First-principles data

N12-SX run on RbLi₂BrCl₂ (Immm) (remark: doubtful) finished: hole mass (harmonic mean over directions) = 1.517 m_e
rMS-RPBEl run on Cs₂AlInC₄O₁₂ (P1̄), with the lattice vectors of Cs₂AlGaC₄O₁₂ (remark: doubtful) finished: hole mass (harmonic mean over directions) = 4.417 m_e
DFT-r2SCAN run on Ba₆HfTi₃O₁₄ (Amm2), with the lattice vectors of Ba₆HfZr₃O₁₄ (remark: doubtful) finished: hole mass (harmonic mean over directions) = 5.090 m_e
GLLB-SC run on Pb2SnSiP4 (I-4) finished: hole mass (harmonic mean over directions) = 0.526 m_e
DFT-PBEsol run on Ag₂VPO₆ (C2/m), biaxial ε∥ = -1%, (100) plane (remark: doubtful) finished: hole mass (harmonic mean over directions) = 3.076 m_e
DFT (LDA) run on Sr2ScAuO6 (Fm-3m), at 3 GPa (remark: doubtful) finished: hole mass (harmonic mean over directions) = 2.224 m_e
SG4 run on Mg₂Zn₅S₅Se₂ (R3m) finished: hole mass (harmonic mean over directions) = 0.408 m_e
DFT-r2SCAN run on CdInBr₃ (Pnma) finished: hole mass (harmonic mean over directions) = 2.396 m_e
r²SCAN+D3(BJ) run on In₂Ga₄TeS₃Se₂ (Cm), +1.5% [010]/[001] shear strain finished: hole mass (harmonic mean over directions) = 0.830 m_e, energy relative to the unstrained cell = 0.172 meV/atom, shear stress = 0.146 GPa
r²SCAN+rVV10 run on C₂₄H₁₅F₆O₈NS₈ (P1̄) finished: hole mass (harmonic mean over directions) = 1.800 m_e
rev-vdW-DF2 run on CO₂ (P4₂/mnm), under 1.5 GPa (remark: doubtful) finished: hole mass (harmonic mean over directions) = 2.550 m_e
LMBJ run on RbMg4Sb3 (P4/mmm) finished: hole mass (harmonic mean over directions) = 0.648 m_e
rVV10 run on C₅F₂BrI₂N (P2₁/c) finished: hole mass (harmonic mean over directions) = 2.657 m_e
DFT-PBEsol run on ScAl6BN8 (P3m1) finished: hole mass (harmonic mean over directions) = 0.987 m_e
TPSS run on ScGe₃S₆H₃ (R3m) (remark: doubtful) finished: hole mass (harmonic mean over directions) = 1.858 m_e
DFT-r2SCAN run on SnSe (I4/m), biaxial ε∥ = -0.8%, (001) plane finished: hole mass (harmonic mean over directions) = 0.919 m_e; vs measured: unstrained SnSe (orthorhombic, Pnma): hole mass = 0.15 m_e (density-of-states)
TASK run on BaLiBi (P6₃/mmc) finished: hole mass (harmonic mean over directions) = 0.248 m_e
r²SCAN+D3(BJ) run on C₇H₃F₂N (P2₁/m), under 6 GPa (remark: doubtful) finished: hole mass (harmonic mean over directions) = 1.976 m_e
DFT (LDA) run on In₃Ga₄AlN₈ (Pm) finished: hole mass (harmonic mean over directions) = 0.337 m_e
rVV10 run on C₂H₆Se₆ (P2₁/c), -1.5% axial strain in the [010] direction finished: hole mass (harmonic mean over directions) = 1.674 m_e, energy relative to the unstrained cell = 0.159 meV/atom, uniaxial stress, positive in tension = -0.182 GPa
vdW-DF-cx run on RbLiWO₄ (P31c) (remark: doubtful) finished: hole mass (harmonic mean over directions) = 3.528 m_e
DFT-r2SCAN run on Li₂MgCdBi₂ (P4̄m2) (remark: doubtful: the gap is so narrow that the bands may be inverted) finished: hole mass (harmonic mean over directions) = 0.055 m_e
AM05 run on Sc2VPO8 (I-4m2) finished: hole mass (harmonic mean over directions) = 4.275 m_e
DFT-PBEsol run on SnSSe (I2₁2₁2₁) finished: hole mass (harmonic mean over directions) = 0.438 m_e